crystal  space group  case  method  E_f [eV]
Ga4P3N  P-43m  neutral P_Ga center, relative to the pure elements, supercell of 32 atoms  PET-MAD-S 1.6 (machine-learned potential)  1.61